## Ir2CuNi (space group Pmm2)
TM results
remark: doubtful: it includes the strain energy of another functional's geometry
IrNi–IrCu mixing energy (Pmmn endmembers as reference): 9.995 meV/atom